First-principles data

Zr3Cu4Ge2 [P-62m] by DFT (PBE) -> calculated bandgap energy 0.00 eV
ScZr3Si4 [Imm2] by DFT (PBE) -> largest Sc–ligand distance in the first coordination shell 2.946 Å
Sn3CuO4 [P4mm], under biaxial strain of -0.8% in the (100) plane by PBE+D3(BJ) -> total magnetic moment per atom 0.10 μB/atom
Sb4AlP2As3 [I-4m2] by AM05 -> electronic density of states near the Fermi level (within about 0.2 eV) 0.392 states/eV per atom
rock-salt MgS [Fm-3m] by DFT (PBE) -> static relative permittivity 16.3; vs experiment: static permittivity = 11 (rock salt)
calcite-type ZnCO3, (10-10) biaxial strain, ε∥ = +3%, ε⊥ = 0 by DFT (PBEsol) -> hole effective mass (harmonic mean over directions) 1.642 m_e, strain energy Es 11.80 meV atom⁻¹, average in-plane normal stress (+ tensile, − compressive) 7.030 GPa
ordered In0.25Ga0.75N [P3m1], under uniaxial strain of -2% in the [0001] direction by PBE+D3(BJ) -> hole effective mass (harmonic mean over directions) 0.438 m_e
Ag2TeO3 [Pma2] by DFT (PBE) -> calculated direct band gap 1.762 eV